HfTi3O8 [C2/m]; HSE06 hybrid DFT; calculated Eg (direct): 3.491 eV
S3Sn2Te [P3m1, No. 156], +1.2% biaxial strain in the (0001) plane; rev-vdW-DF2; density of states within about 0.4 eV of the Fermi energy: 0.252 states/eV per atom
NaLiCl2 [P4/mmm], -3% biaxial strain in the (001) plane; WC; cell volume per atom: 18.9 Å³/atom
LiNaS2 [P63/mmc, No. 194]; DFT (PBE); average electron effective mass: 0.39 m_0
MgO6Zn5 [R3, No. 146], at 2 GPa; AM05+U; calculated E_gap: 1.73 eV
BClN2Na4 [P4/mmm, No. 123]; DFT (PBEsol); ΔHf: -0.70 eV atom⁻¹
Ge4Si3Sn [Amm2, No. 38], +2.4% biaxial strain in the (001) plane; r2SCAN meta-GGA; strain-induced change in total energy: 10.83 meV atom⁻¹; average in-plane stress (tensile positive): 3.132 GPa
GeSi2 [Imma, No. 74], at 1.5 GPa; Tersoff (force field); cell volume per atom: 20.5 Å³/atom